Compound; Symmetry; Case; Method; Remark; Result; experiment
BiFeO₂S; No. 99; -; PBE; "not the ground state; doubtful"; "density of states within about 0.2 eV of the Fermi level 0.249 states/eV per atom; spin polarisation near the Fermi level -33.00 %"; -
BaSrLaRuO₆; No. 146; under biaxial strain of -1.5% in the (0001) plane; SevenNet-l3i5+D3(BJ) (machine-learned potential); -; volume 15.2 Å³/atom; -
HoMn2Co3As3; Cmcm; -; PBE; -; formation energy -0.38 eV/atom; -
InGaO₃; No. 161; [11-20] axis strained by +1.6%, remaining dimensions unchanged; HSE06@PBE; -; calculated band gap 3.18 eV; unstrained InGaO3 (β-Ga2O3 type, C2/m): band gap 3.3 eV (approximate)
HfFeCoNi; No. 25; -; WC; -; net magnetic moment 0.90 μB/atom; -
MgO; Fm-3m; +0.8% biaxial strain in the (111) plane; PBEsol; -; "energy relative to the unstrained cell 1.433 meV/atom; mean in-plane stress, positive in tension 3.021 GPa"; -
GeSc2TiO6; R3; -1% biaxial strain in the (0001) plane; LDA; -; calculated band gap 1.62 eV; -
La₂Ni₂In; No. 127; -; PBE; -; volume 22.8 Å³/atom; -
Ag3Bi2AsS6; P-3m1; on the lattice of Ag3Bi2SbS6; PBEsol+D3; -; calculated band gap 0.00 eV; -
NiPd; P4/mmm; P4/mmm order with 22% unlike pairs; MEAM (force field); -; volume 12.9 Å³/atom; -
Cd2SeTe; P3m1; -; bond-order (force field); without LO-TO splitting; highest zone-center phonon frequency 215 cm-1; -
Na₂NiF₄; No. 55; -; PBE+U; -; largest spin moment on one atom 1.840 μB; -
Hg₆STe₅; No. 115; -; Stillinger-Weber (force field); -; "shear modulus (Hill average) 15.36 GPa; Young's modulus (Hill average) 41.43 GPa; elastic constant C11 68.18 GPa; elastic constant C12 30.96 GPa; elastic constant C13 38.09 GPa; elastic constant C33 60.57 GPa"; -
ordered W₀.₂₅Mo₀.₇₅Si₂; No. 12; under biaxial strain of +0.8% in the (001) plane; r²SCAN; -; "longest distance from Si to its first shell of neighbours 2.652 Å; strain normal to the (001) plane -0.336 %"; -
NbVO4; P2/m; -; PBE; not the ground state; mean distance from the Nb site to its 6 nearest neighbours 2.010 Å; -
ordered AlP₀.₂₅As₀.₇₅; No. 121; -; PET-OMat-S (machine-learned potential); without LO-TO splitting; highest zone-center phonon frequency 395 cm-1; -